DFT-PBE gives inverse spinel Fe₃O₄ (+2.4% uniaxial strain along [111], other dimensions held) (remark: not the ground state; doubtful) an energy relative to the unstrained cell of 3.617 meV/atom.
Tersoff (force field) gives GeSi₄ in No. 8 (+1% biaxial strain in the (100) plane) an energy relative to the unstrained cell of 2.399 meV/atom and a mean in-plane stress, positive in tension of 1.846 GPa.